First-principles data

[DFT (r2SCAN)] Co1 Si3 Zr3 in C2/m: free-carrier plasma frequency = 1.62 eV, √⟨v_F²⟩ = 2.23 ×10⁵ m/s, ρ·λ = 44.9 ×10⁻¹⁶ Ω m², ħω_p,min = 1.51 eV, largest principal value of ωp = 1.71 eV, product of bulk resistivity and mean free path (ρ0λ) along the optimal axis = 42.3 ×10⁻¹⁶ Ω m²
[r²SCAN+rVV10] Na2CeBiSe4 in P2/m: 4p orbital population per Se atom (occupied states) = 4.8, centre of gravity of the occupied Se 4p states with respect to the top of the valence band = -2.86 eV